Computed values

Within HISS, Ir7V (Fm-3m, cubic) is found to have a D(E) averaged from about 0.4 eV below to about 0.4 eV above EF of 0.575 states/eV per atom.
InPd9Mg2 (P4/mmm, tetragonal) was studied in DFT (LDA), where its D(E) averaged from about 0.4 eV below to about 0.4 eV above EF equals 0.851 states/eV per atom.